First-principles data

formula; symmetry; functional; calculated minimum vertical gap between the valence and conduction bands [eV]
MnMoO4; I41/a; r²SCAN+U; 2.54